{"formula": "Cs4HfPbCl12", "sg": "R-3m", "xc": "HSE06@PBE", "calculated smallest direct gap [eV]": 2.870}
{"formula": "trigonal AlYN₂", "sg": "No. 156", "xc": "PBE0@PBE", "calculated smallest direct gap [eV]": 4.307}
{"formula": "Pb4HfZrSn2O12", "sg": "Amm2", "case": "-0.5% biaxial strain in the (100) plane", "xc": "r²SCAN", "calculated smallest direct gap [eV]": 2.933}
{"formula": "B1 strontium sulfide", "case": "uniaxial strain ε = +2% along [001]", "experiment": "unstrained SrS (NaCl structure, Fm-3m): smallest direct gap = 4.83 eV (2 K, at X)", "xc": "PBEsol+D3(BJ)", "calculated smallest direct gap [eV]": 2.688}
{"formula": "monoclinic SnCdCu₂O₄", "sg": "No. 12", "case": "(001) in-plane biaxial strain of +1%", "xc": "PBEsol", "remark": "doubtful: the gap is so narrow that the bands may be crossed or inverted", "calculated smallest direct gap [eV]": 0.302}
{"formula": "orthorhombic Al₄PSb₃", "sg": "No. 25", "case": "(001) in-plane biaxial strain of +2%, no out-of-plane cell relaxation", "xc": "PBE", "calculated smallest direct gap [eV]": 0.650}
{"formula": "orthorhombic SnHfO₄", "sg": "No. 51", "case": "(100) in-plane biaxial strain of -1.5%", "xc": "r²SCAN", "calculated smallest direct gap [eV]": 3.811}
{"formula": "hexagonal GaScO₃", "sg": "No. 194", "xc": "rSCAN", "calculated smallest direct gap [eV]": 3.365}